| Crystal | Space group | Case | Functional | Remark | Isotropic ²⁹Si hyperfine parameter A$_{iso}$ [MHz] | Anisotropic ²⁹Si hyperfine constant b (A∥ = a + 2b) [MHz] |
|---|---|---|---|---|---|---|
| 4H-silicon carbide | - | pair made of a boron atom occupying a carbon lattice site and a gallium atom occupying a silicon lattice site, 4H polytype, charge -1, spin 1/2, on the hexagonal site of Si and the quasi-cubic site of C, about Cs symmetry, nucleus: Si with 3 C at 1.89 to 1.90 Å and 1 B at 1.91 Å, 1.91 Å from the atom with the most spin | r²SCAN on HSE06 geometries | the isotropic part lacks core polarization | 20.0 | 0.78 |
| c-silicon | - | pair made of substitutional gold and substitutional gallium, charge -1, spin 1/2, about Cs symmetry, nucleus: Si with 3 Si at 2.32 to 2.36 Å and 1 Au at 2.36 Å, 4.1 Å from the atom with the most spin | HSE | rough, as it's sensitive to the k-mesh; the isotropic part lacks core polarization | 27.2 | 1.54 |
| disilicon dinitride oxide | Cmc2$_1$ | pair made of a carbon atom occupying a nitrogen lattice site and a nitrogen-on-oxygen antisite, charge -1, spin 1/2, about C1 symmetry, nucleus: Si with 1 O at 1.63 Å, 2 N at 1.73 Å and 1 C at 1.79 Å, 1.79 Å from the atom with the most spin | PBEsol on HSE06 geometries | the isotropic part lacks core polarization | 26.4 | -1.53 |
| zirconium silicate | I4$_1$/amd | pair made of an aluminum atom occupying a silicon lattice site and hydrogen at an interstitial site, charge -1, spin 1/2, about C1 symmetry, nucleus: Si with 4 O at 1.62 to 1.63 Å, 2.98 Å from the atom with the most spin | DD-PBE0 on HSE06 geometries | this charge is never the stable one; the isotropic part lacks core polarization | -1.15 | -0.43 |
| hafnium silicate | I4$_1$/amd | copper atom occupying a hafnium lattice site, charge -2, spin 1/2, about C2v symmetry, nucleus: Si with 4 O at 1.62 to 1.64 Å, 3.51 Å from the atom with the most spin, mean of 2 alike | HSE | the isotropic part lacks core polarization | -8.55 | -1.18 |
| corundum (alumina) | - | pair made of a chlorine atom occupying an oxygen lattice site and a silicon atom occupying an aluminum lattice site, charge +1, spin 1/2, about C1 symmetry, nucleus: Si with 3 O at 1.68 to 1.73 Å and 1 Cl at 2.38 Å, part of the defect and with the most spin | DD-PBE0 on HSE06 geometries | this charge is never the stable one; the isotropic part lacks core polarization | -2295 | -52.8 |
| hexagonal lanthanum oxide | P-3m1 | pair made of a silicon atom occupying a lanthanum lattice site and an yttrium atom occupying a lanthanum lattice site, charge 0, spin 1/2, about Cs symmetry, nucleus: Si with 4 O at 1.64 to 1.68 Å, 1 Y at 3.19 Å and 2 La at 3.24 Å, part of the defect, 3.19 Å from the atom with the most spin | HSE | this charge is never the stable one; the isotropic part lacks core polarization | -16.9 | -0.37 |
| wurtzite AlN | P63mc | Si on Al's site next to a vacancy of Al, charge -1, spin 1/2, about C1 symmetry, nucleus: Si with 4 N at 1.68 to 1.81 Å, part of the defect, 5.02 Å from the atom with the most spin | HSE | the isotropic part lacks core polarization | -0.36 | -0.15 |
| HZO | Pc | pair made of a fluorine atom occupying an oxygen lattice site and a silicon atom occupying a hafnium lattice site, polar orthorhombic phase, Hf and Zr in alternate (001) planes, charge 0, spin 1/2, on the O site with 2 Hf and 1 Zr at a mean 2.11 Å, about C1 symmetry, nucleus: Si with 3 O at 1.68 to 1.72 Å, part of the defect and with the most spin | DD-PBE0 on HSE06 geometries | this charge is never the stable one; the isotropic part lacks core polarization | -1637 | -57.3 |
| zinc blende gallium arsenide | - | pair made of a silicon atom occupying an arsenic lattice site and a zinc atom occupying a gallium lattice site, charge -1, spin 1/2, about C3v symmetry, nucleus: Si with 3 Ga at 2.38 Å and 1 Zn at 2.55 Å, part of the defect and with the most spin | PBEsol on HSE06 geometries | the isotropic part lacks core polarization | -39.5 | -33.0 |
| β-Si3N4 | P63/m | Si on N's site next to Ti on Si's site, charge 0, spin 1/2, on the N site with 3 Si at a mean 1.73 Å, about Cs symmetry, nucleus: Si with 3 N at 1.85 to 1.99 Å, part of the defect, 2.64 Å from the atom with the most spin | PBEsol on HSE06 geometries | the isotropic part lacks core polarization | 8.94 | -3.28 |
| alpha-quartz silica | - | pair made of an aluminum atom occupying a silicon lattice site and a tin atom occupying a silicon lattice site, charge 0, spin 1/2, about C1 symmetry, nucleus: Si with 4 O at 1.60 to 1.62 Å, 4.62 Å from the atom with the most spin | r²SCAN on HSE06 geometries | HSE06, which gave the structure, may spread the hole too far; the isotropic part lacks core polarization | 0.75 | -0.10 |
| zinc-blende SiGe | F-43m | Mn on Si's site, an ordered alloy, charge -1, spin 2, about Cs symmetry, nucleus: Si with 4 Ge at 2.37 to 2.41 Å, 3.95 Å from the atom with the most spin, mean of 3 alike | PBEsol on HSE06 geometries | may be spin-contaminated; the isotropic part lacks core polarization | -7.10 | -0.58 |